DFT results

- Li5Mg2Cd2ZnTe5Br5 (Pmn21, orthorhombic): r2SCAN mean atomic volume 30 Å^3/atom
- Ca2TaO4F (Pnma, orthorhombic): HSE06 mean atomic volume 15 Å^3/atom